Sc2PdCu (Fm-3m), neutral Pd-on-Sc antisite, 32-atom cell, from the pure elements / MS0 (remark: doubtful: it includes the strain energy of another functional's geometry) / E_form: 0.47 eV
tetragonal LaAuZn2Ge(100) slab (I4mm, #107), film thickness 6.3 Å / DFT-PBEsol (remark: doubtful: the cell's symmetry or starting geometry may have kept it from a lower structure) / workfunction: 3.89 eV
YHf2Zn6 (P6/mmm), neutral Zn-on-Hf antisite, 27-atom cell / DFT-PBEsol (remark: doubtful: the average over energy may be far from the value at the Fermi level itself, and can even change the other way) / mean density of states in a window of roughly ±0.4 eV centred on E_F: 0.585 states/eV per atom
RhAgTe4 (P2/m), neutral Te vacancy (4-fold site), 24-atom cell, from the pure elements / DFT-PBEsol / E_form: 1.83 eV